Computed values

MoAu3P2 (Cm)
functional: r2SCAN+rVV10
density ρ: 12.89 g/cm3
energy relative to competing phases: 52 meV/atom
E_coh per atom: 4.33 eV atom⁻¹
total DOS at the Fermi energy: 0.26 per eV per atom

ThCrSiN (P4/nmm)
functional: r2SCAN
density ρ: 7.30 g/cm3
E_coh per atom: 5.67 eV atom⁻¹
total DOS at the Fermi energy: 0.17 per eV per atom

LiVWO6 (Cm)
functional: r2SCAN
density ρ: 5.36 g/cm3
energy relative to competing phases: 29 meV/atom
E_coh per atom: 5.88 eV atom⁻¹

Sc3In2N5 (Pm)
functional: r2SCAN
density ρ: 5.57 g/cm3
energy relative to competing phases: 90 meV/atom
E_coh per atom: 5.34 eV atom⁻¹
total DOS at the Fermi energy: 0.01 per eV per atom

Cu2B2O5 (C2/m)
functional: r2SCAN+U
density ρ: 3.64 g/cm3

HfPtIn (F-43m)
functional: r2SCAN
density ρ: 12.55 g/cm3
energy relative to competing phases: 55 meV/atom
E_coh per atom: 5.65 eV atom⁻¹
total DOS at the Fermi energy: 1.67 per eV per atom

BaY2WTe6 (Cm)
functional: r2SCAN
density ρ: 5.59 g/cm3
energy relative to competing phases: 179 meV/atom
E_coh per atom: 4.34 eV atom⁻¹
total DOS at the Fermi energy: 0.16 per eV per atom

Cu2Sn2O5 (Pc)
functional: r2SCAN+rVV10
density ρ: 6.82 g/cm3
energy relative to competing phases: 65 meV/atom
E_coh per atom: 4.69 eV atom⁻¹
total DOS at the Fermi energy: 0.04 per eV per atom

T′-neodymium copper oxide (I4/mmm)
functional: r2SCAN+U
density ρ: 7.21 g/cm3
measured: density = 7.3 g/cm³ (tetragonal)

Ti8OsCu2Te (Pmmm)
functional: HSE06+D3
density ρ: 7.50 g/cm3
energy relative to competing phases: 73 meV/atom

Sn2(PO4)Cl (P21)
functional: r2SCAN+rVV10
density ρ: 4.26 g/cm3
energy relative to competing phases: 6 meV/atom
E_coh per atom: 4.78 eV atom⁻¹

Au2O3Se3S (P2_1/m)
functional: r2SCAN+rVV10
density ρ: 6.93 g/cm3
energy relative to competing phases: -12 meV/atom
E_coh per atom: 3.61 eV atom⁻¹